Calculated properties

| Crystal | Space group | Theory | Mean Bader effective charge QB of Zr [e] | Mean Bader effective charge QB of Ru [e] | Mean Bader effective charge QB of Zn [e] | Mean Bader effective charge QB of Si [e] |
|---|---|---|---|---|---|---|
| Zr2Ru5ZnSi2 | P4/mbm | DFT-r2SCAN | 1.72 | -1.00 | 0.21 | 0.68 |